Computed values

* monoclinic HfO2 (P21/c), P on O's site, on the O site with 3 Hf neighbours at a mean 2.08 Å, net spin 1 μB at charge 0 and 0 μB at charge -1: r2SCAN (remark: one charge is never the lowest (negative U); such values missed their lab check) reorganization energy in charge state 0, from the optimized geometry of charge state -1 0.88 eV, dimensionless Huang–Rhys coupling constant S for the defect relaxing in charge state 0 from its charge -1 geometry 22, effective harmonic phonon energy of the q = 0 potential energy curve in the 0/-1 configuration coordinate diagram 33 meV, reorganization energy in charge state -1, from the optimized geometry of charge state 0 0.91 eV, dimensionless Huang–Rhys coupling constant S for the defect relaxing in charge state -1 from its charge 0 geometry 21, effective harmonic phonon energy of the q = -1 potential energy curve in the 0/-1 configuration coordinate diagram 35 meV